Computed values

* cubic MoNb6In (space group Pm-3, no. 200): SevenNet-0 (machine-learned potential) bulk modulus 158 GPa
* MoNb2TaC4 (space group Pmmm): GGA-PBEsol bulk modulus 335 GPa
* cubic LaAlF6 (space group Fm-3m, no. 225): GGA-PBEsol bulk modulus 87 GPa
* hexagonal CsZnAs (space group P6_3/mmc, no. 194): PET-OMat-S (machine-learned potential) bulk modulus 26 GPa
* monoclinic Sn3TeSeI2 (space group Cm, no. 8): GGA-PBEsol bulk modulus 19 GPa
* tetragonal Ti2NiAl8 (space group P4/mmm, no. 123): HSE bulk modulus 117 GPa
* tetragonal In2Al3PAs4 (space group I-4m2, no. 119): LDA bulk modulus 71 GPa
* orthorhombic BaAu2SnSe4 (space group I222, no. 23): PET-MAD-S 1.6 (machine-learned potential) bulk modulus 32 GPa
* tetragonal Ca2La4Sn2CN (space group I4/mmm, no. 139): HSE bulk modulus 67 GPa
* Ba3Sr2SnS6 (space group C2): GGA-PBEsol bulk modulus 48 GPa
* WMoRuNi (space group Pmmm): PET-OMat-S (machine-learned potential) bulk modulus 265 GPa
* orthorhombic dibarium stannate (Ba2SnO4) (space group Fddd, no. 70): HSE bulk modulus 66 GPa
* tetragonal Ti6Rh2MnCo3 (space group I4mm, no. 107): r²SCAN (remark: doubtful) bulk modulus 181 GPa
* tetragonal ZrSn2Ga (space group I4/mmm, no. 139): PET-OMAD-S (machine-learned potential) bulk modulus 87 GPa
* trigonal CdZn7S7Se (space group P3m1, no. 156): PET-OMAD-S (machine-learned potential) bulk modulus 71 GPa
* tetragonal AgCuZnGeTe4 (space group I-4, no. 82): GGA-PBEsol bulk modulus 52 GPa
* orthorhombic SrAgZn (space group Imm2, no. 44): GGA-PBEsol bulk modulus 45 GPa
* MgFePt2 (space group P4/mmm): HSE bulk modulus 70 GPa
* Cs2AuBr (space group Fm-3m): PET-MAD-S 1.6 (machine-learned potential) bulk modulus 14 GPa
* cubic La2InCu (space group Fm-3m, no. 225): GGA-PBEsol bulk modulus 54 GPa
* rhombohedral SnSi7 (space group R3, no. 146): GGA-PBEsol bulk modulus 77 GPa
* orthorhombic K2Au2Se3S (space group Amm2, no. 38): PET-OMat-S (machine-learned potential) bulk modulus 21 GPa
* hexagonal Mg4PtZnGe2 (space group P-6m2, no. 187): GGA-PBEsol bulk modulus 71 GPa
* Ca2MgNAs (space group P4/mmm): optPBE-vdW bulk modulus 68 GPa